NbFeRuAl in F$\bar{4}$3m, no. 216 by DFT-r2SCAN → nearest neighbours (Fe–Al) 2.61 Å, nearest neighbours (Nb–Fe) 2.61 Å, nearest neighbours (Nb–Ru) 2.61 Å
Ba$_{4}$Bi$_{2}$O$_{9}$ in P$\bar{1}$, no. 2 by DFT-r2SCAN → nearest neighbours (Bi–O) 2.02 Å, nearest neighbours (Ba–O) 2.52 Å